With r²SCAN+rVV10, we obtain for the ligand transfer F* + SOCl2 → Cl* + SOFCl, which hands Cl to a top Si atom (originally bonded to 3 O and 1 F) on amorphous SiO2 with 4.1 F per nm² (1.45 nm² cell) (remark: one patch of a glass that a learned potential made; the surface is metastable, as it has a lower form) an interatomic Cl-Si distance in the activated complex (bond made by the reaction) of 2.10 angstrom, an interatomic S-F distance in the activated complex (bond made by the reaction) of 2.00 angstrom, an interatomic S-Cl distance in the activated complex (bond cleaved by the reaction) of 2.64 angstrom, an interatomic F-Si distance in the activated complex (bond cleaved by the reaction) of 2.22 angstrom and a lower-bound estimate of the imaginary harmonic frequency at the transition state of 204 1/cm.